DFT results

With r²SCAN with spin–orbit coupling, we obtain for C9H12N2O7S (space group P-1) a valence spin splitting of 0.00 meV, a valence spin splitting coefficient α of 0.00 eV Å, a conduction spin splitting of 0.00 meV and a conduction spin splitting coefficient α of 0.00 eV Å.
Calculations on SiTe3 (space group Pnma) with r²SCAN+rVV10 yield a field gradient Vzz (Si) of 0.58 ×10²¹ V/m² and a field gradient's asymmetry (Si) of 0.31.
Calculations on SrCaAu4 (space group Immm) with DFT-r2SCAN yield an interband ε2 (0.5 eV) of 22, an interband ε2 (0.75 eV) of 12, an interband ε2 (1 eV) of 5.7, an interband ε2 (1.25 eV) of 6.0, an interband ε2 (1.5 eV) of 9.2 and an interband ε2 (2 eV) of 12.
Calculations on BaAg2SiTe2Se2 (space group C2) with r²SCAN+rVV10 yield a bulk modulus of 33 GPa.
Calculations on Ge2VF8 (space group P-1) with r²SCAN+U+rVV10 yield a gap slope with pressure of -218 meV/GPa, a computed gap slope with log volume of 2.75 eV, a computed least direct gap slope with log volume of 2.72 eV, a log moment slope with log volume of 0.01 and a hydrostatic bulk modulus of 12.6 GPa.
With DFT-r2SCAN, we obtain for LaCdB5O10 (space group P2_1/c) a volume of 10 Å³ per atom.
Calculations on Fe2Co2Al (space group R-3m) with DFT-r2SCAN yield an elastic constant (C11) of 349 GPa, an elastic constant (C12) of 96.6 GPa, an elastic constant (C13) of 80.8 GPa, an elastic constant (C33) of 365 GPa, an elastic constant (C44) of 91.9 GPa and an elastic constant (C14) of -41.9 GPa.
With DFT-r2SCAN, we obtain for Li3Y2PuSe6 (space group C2/m) a sizes of spin moments (with spin-orbit coupling, Pu) of 4.62 μB.
With DFT-r2SCAN, we obtain for CeNd2PmN4 (space group P2/m) a nearest neighbours (Ce–N) of 2.50 Å, a nearest neighbours (Pm–N) of 2.54 Å and a nearest neighbours (Nd–N) of 2.56 Å.
Calculations on Ca2PdGe3 (space group Fmmm) with DFT-r2SCAN yield a colour CIELAB (L*) of 72, a colour CIELAB (a*) of -4, a colour CIELAB (b*) of 0.00 and a colour CIELAB (C*) of 4.
Calculations on BaAgGa2Si (space group Imm2) with DFT-r2SCAN yield a field gradient Vzz (Ba) of 3.78 ×10²¹ V/m², a field gradient's asymmetry (Ba) of 0.14, a quadrupole coupling size (Ba) of 21.6 MHz, a highest NQR line (Ba) of 10.8 MHz, a field gradient Vzz (Ag) of -5.58 ×10²¹ V/m² and a field gradient's asymmetry (Ag) of 0.99.
With DFT-r2SCAN, we obtain for Sr2RhCu2 (space group Immm) an absorption of a small sphere in water (400 to 700 nm) of 23 μm²/μm³ and an absorption of a small sphere in water (700 to 1350 nm) of 5.2 μm²/μm³.
With r²SCAN+rVV10, we obtain for KAgLa2Br8 (space group P2/m) a band centre from the valence band top (filled shells, La 4f) of -1.74 eV, an electrons per atom (filled shells, Br 4p) of 5.5 and a band centre from the valence band top (filled shells, Br 4p) of -2.16 eV.
Calculations on Zr2IrPd (space group Amm2) with DFT-r2SCAN yield a unscreened plasma energy of free electrons of 3.96 eV, a least unscreened plasma energy over polarisations of 3.31 eV, a lowest plasmon of 12.41 eV, a sunlight absorbed by an opaque piece of 44 %, a daylight through a 10 nm film of 24 % and a width of hyperbolic range of 0.00 eV.
With r²SCAN+rVV10, we obtain for Ag3CuS2 (space group R-3m) an energy above hull of 114 meV/atom, a cohesive energy of 3.34 eV/atom and a density of 5.26 g/cm³. In experiments on Ag3CuS2 (jalpaite, I41/amd), the density is 6.82 g/cm³ (measured density).
With DFT-r2SCAN, we obtain for KNiPuS3 (space group Cmcm) a nearest neighbours (Ni–S) of 2.26 Å, a nearest neighbours (Pu–S) of 2.69 Å and a nearest neighbours (K–S) of 3.25 Å.